We ran DFT (LDA) on Pt<sub>3</sub>Cu [No. 139] (cell parameters taken from Co<sub>3</sub>Cu) and found that its calculated band gap is 0.00 eV.

When LaSeO<sub>3</sub>F [No. 2] (-1.5% uniaxial strain parallel to [001]) is calculated with DFT-r2SCAN, the longest distance from F to its first shell of neighbours is 2.354 Å and the mean transverse strain is 0.205 %.